stack of two identically oriented WSi2N4 monolayers in the AbBcBbA BcCaCcB arrangement, +4% in-plane biaxial strain, sites labeled bottom to top, uppercase for anions and lowercase for cations | HSE06 on r2SCAN+rVV10 geometries (remark: not checked against measurements) | ΔV (electrostatic potential averaged over atomic sites, top layer − bottom layer) 195.0 mV
Al2Te3/Al2Te3 bilayer with α-In2Se3-type layers, sixfold sides facing each other and stacking sequence AbBcA BaCcB, stacking written from the bottom layer up, anion sites capitalized | HSE06 on r2SCAN+rVV10 geometries (remark: not checked against measurements) | ΔV (electrostatic potential averaged over atomic sites, top layer − bottom layer) 32.5 mV